First-principles data

With r²SCAN+rVV10 with HSE06 band edges, we obtain for a Te$_{Zn}$ center in ordered Cd$_{0.5}$Zn$_{0.5}$Te (space group I$\bar{4}$2d) (in the growth that favours it most) a formation energy with the Fermi level at midgap of 1.69 eV.